* dissociation of adsorbed Si$_2$Cl$_6$ into adsorbed SiCl$_2$SiCl$_3$ and adsorbed Cl on the Si-terminated (011) surface of PtSi (b < a < c setting) precovered with 5.1 F per nm², A = 1.58 nm²: rev-vdW-DF2 (remark: the layer rearranges into a higher form than its reference, and a lower one may exist) length of the breaking Si-Cl bond in the transition state 2.33 Å, magnitude of the imaginary frequency at the transition state in the rigid-slab approximation 77 1/cm, Bader charge on the adsorbate in the transition state (net) -0.14 e, ΔZPE‡ (forward) -0.02 eV
* the reaction SiHCl3* → SiHCl2* + Cl* on Si-terminated TaSi2(10-12) precovered with 3.9 N(CH3)2 per nm², 1.53 nm² cell: rev-vdW-DF2 (remark: the barrier may be too low, as DFT didn't follow the whole path) length of the breaking Si-Cl bond in the transition state 2.66 Å, magnitude of the imaginary frequency at the transition state in the rigid-slab approximation 130 1/cm, Bader charge on the adsorbate in the transition state (net) -0.72 e, ΔZPE‡ (forward) -0.07 eV